{"compound": "6H-silicon carbide", "space_group": "P6_3mc, No. 186", "system": "As dopant on a C site (site 1 of 3), sublattice concentration 1/24", "method": "PW91", "remark": "doubtful: it includes the strain energy of another functional's geometry", "substitution energy [eV]": 4.2}
{"compound": "Cu3Au-type Pt3In", "system": "Cd dopant on an In site, sublattice concentration 1/8", "method": "MACE-MPA-0 (machine-learned potential)", "substitution energy [eV]": 0.8}
{"compound": "HfSSe", "space_group": "P2_1/m, No. 11", "system": "Cl dopant on a S site, sublattice concentration 1/8", "method": "PBE+D3(BJ)", "substitution energy [eV]": 0.0}
{"compound": "SnGe3Si8", "space_group": "P3m1, No. 156", "system": "P dopant on a Si site (site 4 of 8), sublattice concentration 1/24", "method": "revPBE", "remark": "doubtful: it includes the strain energy of another functional's geometry", "substitution energy [eV]": 0.5}
{"compound": "V6GaSi", "space_group": "Pm-3", "system": "Ge substituting for Ga, 1 in 4", "method": "DFT (PBE)", "remark": "doubtful: it includes the strain energy of another functional's geometry", "substitution energy [eV]": -0.7}
{"compound": "SnGe7C4", "space_group": "Cm, No. 8", "system": "Al dopant on a Ge site (site 1 of 7), sublattice concentration 1/21", "method": "r2SCAN+D3(BJ)", "remark": "doubtful: it includes the strain energy of another functional's geometry", "substitution energy [eV]": -1.2}
{"compound": "skutterudite cobalt triphosphide", "system": "Pt dopant on a Co site, sublattice concentration 1/8", "method": "MACE-MPA-0 (machine-learned potential)", "substitution energy [eV]": 0.1}
{"compound": "TiSiC2", "space_group": "P3m1", "system": "N substituting for C (site 8 of 8), 1 in 24", "method": "SevenNet-0 (machine-learned potential)", "substitution energy [eV]": -3.3}
{"compound": "Ge4TeSe3", "space_group": "R3m, No. 160", "system": "Sb dopant on a Te site, sublattice concentration 1/4", "method": "WC", "remark": "doubtful: it includes the strain energy of another functional's geometry", "substitution energy [eV]": 0.7}
{"compound": "CdHg2SeTe2", "space_group": "P3m1, No. 156", "system": "Sb dopant on a Se site, sublattice concentration 1/4", "method": "PBE+D3", "remark": "doubtful: it includes the strain energy of another functional's geometry", "substitution energy [eV]": 1.2}
{"compound": "SiGe", "space_group": "R-3m", "system": "Sn substituting for Ge (next to 4 Ge), 1 in 16", "method": "PET-OMAD-S (machine-learned potential)", "substitution energy [eV]": 0.4}
{"compound": "MoReS2Te2", "space_group": "Imm2, No. 44", "system": "W dopant on a Mo site, sublattice concentration 1/4", "method": "RPBE", "remark": "doubtful: it includes the strain energy of another functional's geometry", "substitution energy [eV]": 0.5}
{"compound": "MoSSe", "space_group": "Cm, No. 8", "system": "As dopant on a S site (site 4 of 4), sublattice concentration 1/8", "method": "PBE+D3(BJ)", "substitution energy [eV]": 1.8}
{"compound": "Mo6C5", "space_group": "C2/m", "system": "P substituting for C (site 2 of 3), 1 in 15", "method": "r2SCAN meta-GGA", "substitution energy [eV]": 0.8}
{"compound": "Mg4Se3S", "space_group": "Pm-3m", "system": "Sb substituting for S, 1 in 4", "method": "MACE-MPA-0 (machine-learned potential)", "substitution energy [eV]": 2.9}
{"compound": "ScGe2SbTe5", "space_group": "P3m1", "system": "Ga substituting for Ge (site 2 of 2), 1 in 8", "method": "DFT-LDA", "remark": "doubtful: it includes the strain energy of another functional's geometry", "substitution energy [eV]": 0.0}